DFT results

We ran HSE on Cu2HgSiTe3S in Cm, monoclinic and found that its computed lowest direct bandgap is 0.91 eV.
We ran HSE on Ti3Fe3AlSb3 in Imm2, orthorhombic and found that its computed lowest direct bandgap is 1.38 eV and its computed band-gap energy (incl. SOC) is 1.28 eV.